Simulation summary

We ran HSE06-D3(BJ)//r²SCAN+rVV10 on the reaction ZrI4* → Zr vacancy + ZrI4(g) at a top Zr atom (originally bonded to 6 F) on ZrF4 in amorphous form (surface area of 1.39 nm² per cell) (remark: not checked against measurements; one site of one small amorphous model) and found that its desorption energy of the etch product is 1.71 eV.